compound & system & theory & remark & result \\
\hline
amorphous SiO2 with 4.1 OH per nm² & O atom (in a molecule with no bond to the surface; bonded to S; accepting an H bond from O; one of 2 alike) of intact adsorbed MeSO3H, coverage 0.69 per nm² & r2SCAN ΔSCF on r2SCAN+rVV10 geometries & not checked against measurements; one small patch, and a learned potential made the glass; the surface is metastable, as it has a lower form & initial-state part of the O 1s shift (relative to O bonded to S in gaseous MeSO3H) 0.32 eV \\
non-crystalline ZrO$_{2}$ layer over a non-crystalline SiO$_{2}$ underlayer & O atom (bonded to 3 Zr at 1.96 to 2.18 Å; 3.3 Å from the defect's centre; 1.5 Å into the amorphous ZrO2 from the interface) at an O vacancy (charge +1; spin moment 1 μB; 2.8 Å into the amorphous ZrO2 from the interface) in a stack & PBEsol ΔSCF on HSE06 geometries & atoms' shifts narrowly missed their lab check; one small model of the interface; includes a wider rearrangement of the stack; atoms move off their sites & initial-state part of the O 1s shift (relative to the mean line inside the amorphous ZrO2 without the defect) 0.07 eV; final-state (screening) part of the O 1s shift (relative to the mean line inside the amorphous ZrO2 without the defect) 0.12 eV \\
OH-terminated m-HfO$_{2}$(001) (7.6 bridging OH nm⁻²) & surface O atom (bonded to 2 Hf, and to Cl of the adsorbate; level with the adsorbate-free surface's top heavy atom) beside reacted ClF3 (split into ClF2 (on Hf and O) and F (on Hf)), 0.95 nm⁻² coverage & r2SCAN ΔSCF on r2SCAN+rVV10 geometries & its lab check passed, but had no case like this; other products may be lower & initial-state part of the O 1s shift (relative to the substrate's own line) 2.87 eV \\
(0001) face of hexagonal-phase La$_{2}$O$_{3}$ after hydroxylation, with OH at an areal density of 10.0 nm⁻² & surface O atom (bonded to H and 2 La, and to Al of the adsorbate; donating an H bond to O; 0.1 Å above the adsorbate-free surface's top heavy atom) beside the adsorbed product of the step O-H* + AlMe2(OiPr) → O-AlMe(OiPr)* + CH4, 0.83 nm⁻² coverage & r2SCAN ΔSCF on r2SCAN+rVV10 geometries & its lab check passed, but had no case like this; one of several forms of this termination; the surface is metastable, as it has a lower form; the substrate's O line converged slowly; the product may have lower forms & initial-state part of the O 1s shift (relative to the substrate's own line) 1.58 eV \\
amorphous Al2O3 with 7.2 F per nm² & O atom (bonded to H and O; donating an H bond to F) of intact adsorbed H2O2, coverage 0.90 per nm² & r2SCAN ΔSCF on r2SCAN+rVV10 geometries & its lab check passed, but had no case like this; one small patch, and a learned potential made the glass; the surface is metastable, as it has a lower form; a bond of the surface opens & initial-state part of the O 1s shift (relative to the substrate's own line) 2.19 eV \\
hydroxylated (010) face of beta-Ga$_{2}$O$_{3}$ bearing 5.8 terminal and 5.8 bridging OH groups per square nanometer & O atom (in C4H10GaO3; bonded to 2 O; accepting an H bond from O) of the adsorbed product of the step O-GaEt2* + O3 → O-GaEt(CH2CH2-OOOH)* (earlier: GaEt3 binds at O-H and loses Et as C2H6), 0.73 nm⁻² coverage & r2SCAN ΔSCF on r2SCAN+rVV10 geometries & not checked against measurements; the product may have lower forms & initial-state part of the O 1s shift (relative to O bonded to 2 O in gaseous O3) -4.64 eV \\
(110)Ge/GeO$_{2}$ structure & O atom (bonded to 2 Ge at 1.74 to 1.77 Å with an angle of 132°; 3.3 Å from the defect's centre; 0.6 Å into the amorphous GeO2 from the interface) at a Ge dangling bond (backed by three Ge) (charge 0; spin moment 1 μB; 0.9 Å into the Ge from the interface) in a stack & PBEsol ΔSCF on HSE06 geometries & atoms' shifts narrowly missed their lab check; one small model of the interface & initial-state part of the O 1s shift (relative to the same atom without the defect) -0.03 eV; final-state (screening) part of the O 1s shift (relative to the same atom without the defect) -0.03 eV \\
amorphous Al$_{2}$O$_{3}$ layer on beta-Ga$_{2}$O$_{3}$($\bar{2}$01) & O atom (bonded to 3 Al at 1.77 to 1.82 Å; 2.3 Å from the defect's centre; 2.8 Å into the amorphous Al2O3 from the interface) at an O vacancy (charge +1; spin moment 1 μB; 4.4 Å into the amorphous Al2O3 from the interface) in a stack & PBEsol ΔSCF on HSE06 geometries & atoms' shifts narrowly missed their lab check; one small model of the interface; the glass has partly ordered & initial-state part of the O 1s shift (relative to the same atom without the defect) 1.16 eV; final-state (screening) part of the O 1s shift (relative to the same atom without the defect) -0.27 eV \\